| formula | symmetry | method | E_f [eV/atom] | experiment |
|---|---|---|---|---|
| MnSe2 | Pnnm | r2SCAN meta-GGA | -0.60 | MnSe2 (Pa-3): formation enthalpy = -0.62359 eV/atom (298 K) |
| γ-silver tungstate | - | r2SCAN meta-GGA | -1.39 | Ag2WO4 (phase not stated): formation enthalpy = -221.2 kcal/mol (298 K) |